{"compound": "amorphous multicomponent oxide with In, Ga and Zn cations in a mole ratio of 5:1:6", "system": "In atom (neighbours O at 2.03, 2.03 and 2.10 Å; H at 1.73 Å; nearest metal Zn at 3.25 Å; 1.73 Å from the defect) at an O vacancy holding one H (charge +1; as H on metal; the missing O was bonded to 2 In and 2 Zn; nearest metals Zn at 2.0 Å, In at 2.1 Å, In at 2.1 Å, Ga at 3.7 Å and Ga at 3.7 Å)", "method": "LAK ΔSCF on r2SCAN geometries", "remark": "not checked against measurements; a learned potential made the glass; includes a lasting rearrangement of the glass; without the cell's charged background, about 0.2 eV higher per unit of positive charge", "indium 3d core-level binding energy minus its mean value in the film without defects [eV]": -0.06}
{"compound": "clean In2O3(111) (bixbyite, space group Ia-3)", "system": "N atom (bonded to 2 C and Hf, and to In of the surface; one of 2 alike) of intact adsorbed HfCp(NMe2)3, surface coverage 0.56 nm⁻²", "method": "r2SCAN ΔSCF on r2SCAN+rVV10 geometries", "remark": "its lab check passed, but had no case like this; at best metastable, as a reacted form is lower", "N 1s binding energy (referenced to the vacuum level of the adsorbate-free surface, calibrated to one measured line) [eV]": 403.73}
{"compound": "copper dialuminide", "space_group": "I4/mcm", "system": "random distribution of Ru on the Cu sublattice, 19% of Cu sites, equivalent to 6.2 per 100 total lattice sites", "method": "PBEsol", "ρ_calc [g/cc]": 4.69, "relative volume difference from the pristine crystal with the same number of sites (uncertain by 0.5 percentage points or more) [%]": 1.3}
{"compound": "metathesis reaction Pt(CH2CHCH2)2 + Ga(CH3)3 → Pt(CH2CHCH2)(CH3) + Ga(CH2CHCH2)(CH3)2 in the gas phase", "method": "PBE0-D3(BJ)//ωB97X-D3(BJ)", "remark": "not checked against measurements", "H(products) − H(reactants) at 298 K [kJ mol⁻¹]": 125.3}